{"formula": "diamond (carbon)", "case": "substitutional Ge impurity paired with a substitutional O impurity, charge -1, C1 symmetry, local vibrational mode: the only one, mainly a stretch of C-O", "xc": "DFT (r2SCAN)", "harmonic wavenumber [cm-1]": 1464, "harmonic wavenumber (¹⁸O in place of ¹⁶O at the defect's O) [cm-1]": 1434, "harmonic wavenumber (¹³C in place of ¹²C at a C 1.30 Å from the defect's O) [cm-1]": 1436}